DFT results

| Formula | Case | Theory | Remark | Ground-state Bader charge of O [e] | Atoms-in-molecules (AIM) charge on O with the core vacancy present and its charge counted [e] |
|---|---|---|---|---|---|
| α-cristobalite SiO$_2$(101) with 4.9 Q³ silanols/nm² | surface O atom (bonded to Si, and to B of the adsorbate; 0.3 Å below the adsorbate-free surface's top heavy atom) beside the adsorbed product of the step O-BCl2* + H2O → O-BCl(OH)* + HCl (earlier: BCl3 binds at O-H and loses Cl as HCl), θ = 0.61 nm⁻² | r2SCAN on r2SCAN+rVV10 geometries | the product may have lower forms | -1.62 | -0.91 |